Calculated properties

TiMn₂Se₄ (#8) was studied in DFT (r2SCAN), where its minimum atomic pair distance r_min equals 2.526 Å.

Within hybrid DFT (HSE06), Na2TlAs (P21/m) is found to have a minimum atomic pair distance r_min of 2.925 Å.

Within DFT (r2SCAN), InAg₄Au (#12) is found to have a minimum atomic pair distance r_min of 2.867 Å.

Tl₃Fr₂I₅ (#12) was studied in hybrid DFT (HSE06), where its minimum atomic pair distance r_min equals 3.438 Å.

Within DFT (PBEsol), CuPbF₄ (#12) is found to have a minimum atomic pair distance r_min of 1.891 Å.

Within DFT (r2SCAN), BiLa₆Se₅ (#12) is found to have a minimum atomic pair distance r_min of 3.001 Å.

Ni₃Si₄ (#12) was studied in DFT (r2SCAN), where its minimum atomic pair distance r_min equals 2.278 Å.

Within DFT (r2SCAN), WNbGe₄ (#12) is found to have a minimum atomic pair distance r_min of 2.709 Å.

UCaBa₂O₆ (#14) was studied in hybrid DFT (HSE06), where its minimum atomic pair distance r_min equals 2.067 Å.

Within hybrid DFT (HSE06), MgHg2Te3 (Cc) is found to have a minimum atomic pair distance r_min of 2.797 Å.

PtBa₄P (#15) was studied in DFT (r2SCAN), where its minimum atomic pair distance r_min equals 3.102 Å.

Co₂Fe (#12) was studied in DFT (PBEsol), where its minimum atomic pair distance r_min equals 2.379 Å.

La4GeSb (P21/m) was studied in DFT (r2SCAN), where its minimum atomic pair distance r_min equals 3.011 Å.

Within DFT (r2SCAN), SnPb₄S₂Se₃ (#8) is found to have a minimum atomic pair distance r_min of 2.944 Å.

The (010) surface of Rh₃V₂ (#71) (d_slab = 3.6 Å) was studied in DFT (PBEsol) (remark: doubtful: the cells may differ in a second way, such as a distortion that only some of them made, so their differences needn't come from the stated change), where its minimum atomic pair distance r_min equals 2.215 Å.

SnSr₂O₂S₂ (#12) was studied in hybrid DFT (HSE06), where its minimum atomic pair distance r_min equals 1.972 Å.

MgNaRbO₂ (#15) was studied in hybrid DFT (HSE06), where its minimum atomic pair distance r_min equals 1.983 Å.

Al₂Cu₃Ag₂ (#12) was studied in DFT (r2SCAN), where its minimum atomic pair distance r_min equals 2.454 Å.

Within DFT (r2SCAN), BiHfSr₂O₆ (#14) is found to have a minimum atomic pair distance r_min of 2.080 Å.

Within DFT (PBEsol), Al₄Cu₂Co (#8) is found to have a minimum atomic pair distance r_min of 2.424 Å.

alpha-TeVO₄ was studied in DFT (r2SCAN), where its minimum atomic pair distance r_min equals 1.693 Å.

BaAgF6 (C2/m) was studied in DFT (r2SCAN), where its minimum atomic pair distance r_min equals 1.927 Å.

Ni₂Co₂Ru (#12) was studied in DFT (r2SCAN), where its minimum atomic pair distance r_min equals 2.452 Å.

Within DFT (PBEsol), Ga₂Co₄Ca₃ (#12) is found to have a minimum atomic pair distance r_min of 2.326 Å.

Co2Hf3Si4 (C2/m) was studied in DFT (r2SCAN), where its minimum atomic pair distance r_min equals 2.231 Å.

Within DFT (r2SCAN), GaMg₂Ge (#11) is found to have a minimum atomic pair distance r_min of 2.537 Å.

Within DFT (r2SCAN), Bi₂In₃Sr₂ (#12) is found to have a minimum atomic pair distance r_min of 2.918 Å.

Mo₂V₉ (#12) was studied in DFT (r2SCAN), where its minimum atomic pair distance r_min equals 2.509 Å.

ZrHfN₂ (#12) was studied in DFT (r2SCAN), where its minimum atomic pair distance r_min equals 2.250 Å.

Al₂Ca₃Ge₄ (#12) was studied in DFT (r2SCAN), where its minimum atomic pair distance r_min equals 2.497 Å.

Al₆Pd₅ (#12) was studied in DFT (r2SCAN), where its minimum atomic pair distance r_min equals 2.568 Å.

Within DFT (r2SCAN), NbCs₂Br₂I₄ (#12) is found to have a minimum atomic pair distance r_min of 2.541 Å.